Calculated properties

ordered InP₀.₅Sb₀.₅ (space group #156), (10-10)-plane biaxial strain: -3.6% by GGA-PBE => density of states within about 0.2 eV of the Fermi level 0.052 states/eV per atom
CoAg2Cu (space group P2/m), on the lattice of CoNi2Cu by GGA-PBEsol => density of states within about 0.2 eV of the Fermi level 0.582 states/eV per atom, mean Fermi velocity 4.272 10⁵ m/s, spin polarisation near the Fermi level -46.43 %, largest spin moment on one atom 1.141 μB, Drude plasma energy (mean over directions) 6.571 eV, resistivity times mean free path, ρλ (mean over directions) 7.968 10⁻¹⁶ Ω m²
ordered TiSi₀.₇₅Ge₀.₂₅ (space group #10), under 15 GPa pressure by DFT-LDA => density of states within about 0.2 eV of the Fermi level 0.511 states/eV per atom
Ba₂CdTeS₆ (space group #87), under 4.5 GPa pressure by DFT-LDA => density of states within about 0.2 eV of the Fermi level 0.232 states/eV per atom